crystal; space group; method; DOS within ~0.2 eV of E_F [states/eV per atom]
SrAuGe3; I4mm; HSE; 0.189